{"compound": "P3Sc2Zr", "space_group": "#62", "method": "DFT (r2SCAN)", "imaginary dielectric function ε2 (interband only) at 3 eV": 13, "imaginary dielectric function ε2 (interband only) at 5 eV": 9.7}
{"compound": "dibismuth trimolybdenum dodecaoxide", "space_group": "#15", "experimental value": "Bi2Mo3O12 (P21/c): band gap = 2.88 eV", "method": "hybrid DFT (HSE06)", "calculated direct gap Eg^dir [eV]": 3.78, "calculated band gap with SOC [eV]": 3.41, "calculated spin-orbit-corrected direct band-gap energy [eV]": 3.45}